[DFT-r2SCAN] Mg3CdO4 (Cm): magnetization M = 0.00 μ_B/atom
[r2SCAN+U] CdCu₃O₄ (No. 223): calculated density = 7.13 g/cm3, formation energy with respect to competing phases = 58 meV per atom
[DFT-r2SCAN] MoSc₂O₆ (No. 136): bulk modulus B_0 = 196 GPa
[the Boltzmann equation for a metal (on r2SCAN's electron-phonon coupling, with PBEsol's spin-orbit correction)] PdTeSe (P-3m1), spin-orbit: if heavy: phonon-limited electrical resistivity at room temperature (r2SCAN, including any spin-orbit correction) = 30.84 micro-ohm cm, smallest principal value of the phonon-limited resistivity tensor at room temperature = 29.28 micro-ohm cm, electrical resistivity anisotropy ratio (max/min) = 1.18, r2SCAN electron mean free path at room temperature, including any spin-orbit correction = 5.7 nm, electron transport relaxation time τ_tr at room temperature (Drude model, r2SCAN, incl. any SOC correction) = 8.2 fs, 300 K resistivity of 8-nm-wide square nanowires from r2SCAN, corrected for spin-orbit interaction where applicable = 47.5 micro-ohm cm
[vdW-DF-cx] Ca₅Si₇ (No. 189): calculated density = 2.50 g/cm3, formation energy with respect to competing phases = 26 meV per atom, total density of states (TDOS) at E_F = 0.29 per eV per atom
[perturbation theory (r2SCAN)] InMg₂AgSe₄ (No. 8): electronic contribution to the dielectric constant as entered in AMSET = 5.9
[r2SCAN+rVV10] Sc₂Se₃ (No. 70), (001) facet: surface energy = 0.63 J/m^2
[DFT-r2SCAN] Ti₂C (No. 227): ρ_ph(300 K) along the best-conducting direction (r2SCAN, SOC-corrected where applicable) = 27.23 micro-ohm cm
[DFT-r2SCAN] Sr2Au6Ge3 (P-62m): calculated density = 10.90 g/cm3, formation energy with respect to competing phases = 22 meV per atom, cohesive energy (E_coh) = 3.72 eV/atom, total density of states (TDOS) at E_F = 0.42 per eV per atom
[r2SCAN+D4] Bi2Sb2Se3 (R-3m): bulk modulus B_0 = 36 GPa
[r2SCAN+rVV10, for the best-conducting or the mean polarisation] SrBi2 (C2/m): lowest plasmon resonance energy (max-conductivity or avg. polarization) = 11.33 eV
[r2SCAN's bands fitted to HSE06's (with spin-orbit coupling)] alpha-GeSe, temperature: 600, bands: hse06, carriers: holes, doping: 19: E_CBM − E_VBM of the bands used (HSE06+SOC) = 0.91 eV
[r2SCAN+rVV10] PtCs₂F₆ (No. 164): magnetization M = 0.00 μ_B/atom
[DFT-r2SCAN] BiNi₂S (No. 51): magnetization M = 0.00 μ_B/atom
[AMSET without the carriers' screening of phonons (r2SCAN's bands fitted to HSE06's, with spin-orbit coupling)] In4Sb2Se9 (P-3c1): Fröhlich scattering fraction for electrons in the impurity-free crystal at room temperature = 99 %, ratio of the maximum n-type power factor along the best axis to the worst-axis power factor at the same carrier concentration (AMSET, 300 K) = 1.2, AMSET-calculated best-axis power factor (PF) at room temperature, maximized over electron concentration = 3.4 μW/(cm K²), electrical conductivity at an electron concentration of 10¹⁹ cm⁻³ and 300 K (AMSET) = 323 S/cm, AMSET-calculated mobility at room temperature for an electron concentration of 10¹⁹ cm⁻³ = 201 cm² V⁻¹ s⁻¹
[r2SCANh] cubic double perovskite NbAlSr₂O₆ (remark: without LO-TO splitting): ω_max(Γ) = 864 cm⁻¹
[r2SCAN+U] NiCeTeO₆ (No. 102): magnetization M = 0.00 μ_B/atom
[r2SCANh] TaSbO₄ (No. 52): optical permittivity ε_opt = 4.99, min. optical phonon freq. (Γ point) = -36 cm⁻¹, max. Gamma-point phonon frequency (incl. LO/TO splitting) = 956 cm⁻¹
[AMSET without the carriers' screening of phonons (r2SCAN's bands fitted to HSE06's, with spin-orbit coupling)] BiYSe₃ (No. 160): hole mobility at 900 K (AMSET) = 7 cm² V⁻¹ s⁻¹, maximum p-type power factor at 900 K from AMSET = 6.1 μW/(cm K²), Seebeck coefficient calculated with AMSET at 900 K and a hole concentration of 10¹⁹ cm⁻³ = 402 μV K⁻¹, ZT_max (p-type, T = 900 K, κ_ph assumed) = 0.40, AMSET hole mobility along the second-best axis at 900 K = 7 cm² V⁻¹ s⁻¹, intrinsic hole–polar-phonon scattering rate at 900 K = 362.6 per ps
[Boltzmann equation in PET-OMat, on a structure that the potential relaxed and DFT didn't] V3MoO6 (R3), temperature: 300 (remark: without scattering by spins): mean phonon thermal conductivity κ_ph at room temperature from the Peierls-Boltzmann equation with a learned interatomic potential = 12.81 W/mK, lattice contribution to the thermal conductivity at room temperature, maximum over all directions (Boltzmann transport, machine-learnt potential) = 12.82 W/mK, smallest eigenvalue of κ_lat (ML potential, phonon BTE, T = 300 K) = 12.79 W/mK, κ_L anisotropy (max/min) at room temperature from the phonon BTE with an ML potential = 1.00, average isotopically pure lattice thermal conductivity at room temperature (BTE, machine-learning potential) = 12.99 W/mK, phonon thermal conductivity along a at room temperature from the BTE with MLIP force constants = 12.82 W/mK
[DFT-r2SCAN] zinc blende SnGe: shear elastic modulus = 36 GPa, E = 88 GPa
[AMSET without the carriers' screening of phonons (r2SCAN's bands fitted to HSE06's, with spin-orbit coupling)] Sn₂Se₃ (No. 62), temperature: 300, bands: hse06, carriers: electrons, doping: 19: n-type carrier mobility at room temperature computed with AMSET = 47 cm² V⁻¹ s⁻¹, μ_e (AMSET, 300 K, second-best axis) = 30 cm² V⁻¹ s⁻¹, Fröhlich scattering fraction for electrons in the impurity-free crystal at room temperature = 96 %, polar optical phonon scattering rate of electrons in the pure crystal at room temperature = 69.3 per ps, AMSET-calculated mobility at room temperature for an electron concentration of 10¹⁹ cm⁻³ = 42 cm² V⁻¹ s⁻¹, electrical conductivity at an electron concentration of 10¹⁹ cm⁻³ and 300 K (AMSET) = 67 S/cm
[DFT-r2SCAN] Li3MgGa2 (P63/mmc): magnetization M = 0.00 μ_B/atom
[revTPSS] D022 Ni₃V (No. 139): E_f = -0.26 eV/atom